DFT results

Calculations on WO2Cl2 adsorbed on Si-terminated t-WSi2(112) with rev-vdW-DF2 yield a ZPE change on adsorption of 0.02 eV, a q_ads (Bader) of -1.88 e, an adsorption-induced work function change at a coverage of one adsorbate per 1.24 nm² of 0.49 eV and a highest harmonic wavenumber of the adsorbate of 640 cm-1.
Calculations on Al(iPr-amd)(CH3)2 on the Al/Co-terminated CoAl(110) surface (iPr-amd: N,N'-diisopropylacetamidinate) with rev-vdW-DF2 yield a ZPE change on adsorption of -0.01 eV, a q_ads (Bader) of -0.22 e, an adsorption-induced work function change at a coverage of one adsorbate per 1.6 nm² of -0.89 eV and a highest harmonic wavenumber of the adsorbate of 3109 cm-1.
Calculations on CH3CHCH2 adsorbed on the Ru (0001) facet with rev-vdW-DF2 yield a ZPE change on adsorption of -0.04 eV, a q_ads (Bader) of -0.27 e, an adsorption-induced work function change at a coverage of one adsorbate per 1.02 nm² of -0.68 eV and a highest harmonic wavenumber of the adsorbate of 3010 cm-1.
Calculations on atomic Br adsorbed on Si-terminated Mo3Si(110) with rev-vdW-DF2 yield a ZPE change on adsorption of 0.02 eV, a q_ads (Bader) of -0.53 e, an adsorption-induced work function change at a coverage of one adsorbate per 1.35 nm² of 0.14 eV and a highest harmonic wavenumber of the adsorbate of 143 cm-1.